- SrZn3 (space group Pmmn), Mg dopant on a Zn site (MgZn) (site 1 of 2), 16.7% Mg doping: r2SCAN+SOC average DOS within approximately ±0.4 eV of the Fermi level 0.479 states/eV per atom
- ZrTi2Sn2S10, As substituting for S (next to 3 Ti) in a sheet, 1 in 30: DFT-r2SCAN calculated width of the largest electronic gap close to E_F 0.481 eV, calculated gap between the highest occupied and lowest unoccupied levels 0.000 eV